With r²SCAN on r²SCAN+rVV10 geometries, we obtain for a Ta atom (in C10H31N5Ta; bonded to 5 N, and to O of the surface) of reacted Ta(NMe2)5 (turned into C10H31N5Ta (with H from the slab, on O)) on amorphous SiO2 with 4.1 OH per nm² (coverage 0.69 per nm²) (remark: one small patch, and a learned potential made the glass; the surface is metastable, as it has a lower form; other products may be lower) a net Bader charge of the tantalum atom in the ground state of 2.66 e, a Ta Bader charge (core-hole state, incl. hole charge) of 2.38 e and a ΔN_Bader of the adsorbate (core-hole state minus ground state, overestimates charge transfer) of 0.15.

Calculations on fluorine incorporated in place of oxygen in an amorphous In-Zn-O network (In-to-Zn ratio of 1 to 5) (O site originally coordinated by three Zn at 1.96, 1.98 and 2.00 Å and one In at 2.23 Å) with HSE (remark: a learned potential made the glass; not checked against measurements; one site in one model; in a larger cell the conduction band may take its electrons) yield an E_c − ε(-/+) of -1.10 eV.

Calculations on the reaction NH₃* + I* → NH₂* + HI* on the Al/Ni-terminated NiAl(110) surface with optB88-vdW//rev-vdW-DF2 (remark: not checked against measurements) yield a reaction energy for separately adsorbed reactants and products of 1.55 eV.

Calculations on rupture of the Si–O bond of Si(OSiH₃)₂(OH)-OSiH₃ (a molecular model of SiO₂) by F⁻-assisted water attack in aqueous medium (1 M etchant, 3 more waters treated explicitly, associative channel) with r²SCAN-D4/SMD//B3LYP-D4 (remark: this method missed its lab check) yield a G(TS4) − G(separated reactants) for Si-O cleavage at 25 °C of 60.4 kJ/mol and a Gibbs free energy change from the separated reactants to the product complex at 25 °C of 9.2 kJ/mol.

Calculations on CpH adsorbed on Mo/Si-terminated tetragonal MoSi2(110) with optB88-vdW//rev-vdW-DF2 (remark: the same calculation in rev-vdW-DF2 missed its lab check) yield a ΔE_ads (negative for stable adsorption) of -1.69 eV and an energy of formation from CH₄(g) and H₂(g) of 4.28 eV.

With HSE, we obtain for Hf5Pd9P7 in Amm2 (r2SCAN structure, axes a < c < b) a ρ₀λ product along a (constant mean free path approximation) of 37.6 ×10⁻¹⁶ Ω m², a b-axis ρ₀λ figure of merit in the constant-mean-free-path approximation of 93.3 ×10⁻¹⁶ Ω m², a resistivity–mean free path product for transport along c, constant-λ approximation of 47.3 ×10⁻¹⁶ Ω m² and a ρ×λ figure of merit (constant mean free path, from the isotropic average of the conductivity tensor) of 51.4 ×10⁻¹⁶ Ω m².

With ωB97M-V/C-PCM//B3LYP-D4, we obtain for Si–O bond cleavage in Si(OH)₂F-OSi(OH)₃ (a cluster model of SiO₂) by HF together with H₃O⁺ in aqueous solution (3 more waters included explicitly, 1 mol dm⁻³ etchant with its components already associated, proceeds associatively) (remark: this method missed its lab check) a complexation free energy at 25 °C (reactant complex minus separated reactants) of 32.0 kJ/mol, a G(TS1) − G(separated reactants) for Si–F bond formation with H transfer at 25 °C of 43.6 kJ/mol, a ΔG for forming the first intermediate, an adduct, from the separate reactants at 25 °C of 35.6 kJ/mol, a Gibbs energy ΔG of transition state 2 (transfer of hydrogen) relative to the infinitely separated reactants at 25 °C of 32.4 kJ/mol, a G(INT2, adduct) − G(separated reactants) at 25 °C of 27.7 kJ/mol and a free energy of the third transition state (Si-O bond breaking) with respect to the isolated reactants at 25 °C of 32.6 kJ/mol.

Calculations on a molybdenum-on-hafnium substitution (MoHf) in monoclinic hafnia in P2₁/c, No. 14 (charge -2, spin 1, about C1 symmetry, nucleus: O with 2 Hf at 2.01 to 2.03 Å and 1 Mo at 2.06 Å, 2.06 Å from the atom with the most spin) with DD-PBE0 on HSE06 geometries (remark: this charge is never the stable one) yield a ¹⁷O isotropic hyperfine coupling constant of 0.17 MHz, an anisotropic ¹⁷O hyperfine coupling constant b (A∥ = a + 2b) of 2.81 MHz, a ¹⁷O quadrupole coupling constant of 1.43 MHz and an atomic spin population (Voronoi partitioning) of 0.077 electrons.

With vdW-DF2, we obtain for atomic O adsorbed on bare Cu(111) (coverage 1.14 per nm²) (remark: the same calculation in r2SCAN+rVV10 missed its lab check) a binding energy to the surface (negative if bound) of -4.49 eV and an adsorption energy with respect to 1/2 O₂(g) of -1.80 eV.

With HSE06 + a hydrogenic model with r²SCAN's band mass, we obtain for a hafnium-on-bismuth substitution (HfBi) in orthorhombic strontium bismuth tantalate in Cmc2₁, No. 36 (remark: spin-orbit coupling matters here, and is left out; less sure for a partly filled d or f shell; the host's gap is unsure; this method missed its lab check) an ε(0/+) − E_v of 3.79 eV and an E_c − ε(0/+) of 0.00 eV.

With ωB97X-D3(BJ), we obtain for the transition state of the gas-phase abstraction MoOF4 + SiCl3 → MoOF3 + SiCl3F (doublet path) an imaginary-mode wavenumber (magnitude) of 581 cm⁻¹, a length of the extra molybdenum-silicon bond connecting the two reaction partners of 3.47 Å, a Mayer bond order of the extra molybdenum–silicon bond connecting the two reactant fragments of 0.19, a length of the extra molybdenum-chlorine bond connecting the two reaction partners of 3.21 Å, a Mayer bond order of the extra molybdenum–chlorine bond connecting the two reactant fragments of 0.18 and a total Hirshfeld charge of the reactant 1 fragment of -0.15 e.

Calculations on the silicon-boron pair (SiGe–BGe) in α-germanium (defect charge -1, lattice constants taken from experiment) with r²SCAN (remark: such values missed their lab check; one k-point can split like atoms by about 0.3 eV) yield an initial-state Ge 2p core-level binding-energy shift relative to the perfect crystal, averaged over 3 atoms 2.7 Å from the defect center of -0.23 eV, an initial-state Ge 2p core-level binding-energy shift relative to the perfect crystal, averaged over 3 atoms 3.0 Å from the defect center of -0.23 eV, an initial-state Ge 2p core-level binding-energy shift relative to the perfect crystal, averaged over 6 atoms 4.1 Å from the defect center of -0.23 eV and an initial-state Ge 2p core-level binding-energy shift relative to the perfect crystal, averaged over 2 atoms 4.8 Å from the defect center of -0.20 eV.

With binary-encounter-Bethe (BEB) theory on Hartree-Fock orbitals with an ωB97M-V threshold, we obtain for gaseous Co(C2H4) (name: (ethylene)cobalt) (remark: not checked against measurements; its ionization threshold is unsure; Hartree-Fock's electronic state may differ from DFT's; a ground state's spin is unsure; spin-contaminated) a peak total electron-impact ionisation cross-section of 8.97 Å² and a peak position of the electron-impact ionization cross section of 68 eV.

Calculations on the reaction Ru(dmbd)(CO)3* + O* → Ru(dmbd)(CO)2* + CO2* on Ru(0001) (dmbd: 2,3-dimethylbutadiene) with harmonic transition-state theory on RPBE//rev-vdW-DF2 (remark: only an estimate, as no saddle converged) yield a base-10 logarithm of the per-site reverse rate constant in s⁻¹ at 300 °C and unit coverages of 4.2.

With r²SCAN+rVV10, we obtain for Fe in place of Ti paired with a vacancy of O at the head-to-tail 90° domain wall on (101) in tetragonal PbTiO3 (charge +1, defect at (0.5, 0.5, 0.5) and (0.5, 0.5, 0) of the non-polar parent's cell, one defect per 89 Å² of wall) a min. Fe bond length (most stable DW site) of 1.82 Å, a Bader charge of Fe at its most stable site at the domain wall of 1.78 e, a magnetic moment of Fe (at its best place at the wall) of 4.00 μB, a shortest bond distance around Fe in the more stable domain of 1.82 Å, a Bader partial charge of the iron atom in its preferred domain of 1.79 e and a magnetic moment of Fe (in its preferred domain) of 4.00 μB.

Calculations on Ru on Ta's site in B-Ta2O5 in C2/c with r²SCAN with HSE06 band edges (remark: less sure for a partly filled d or f shell; the host's gap is unsure) yield an ε(3-/2-) − E_v of 3.73 eV and an E_c − ε(3-/2-) of 1.01 eV.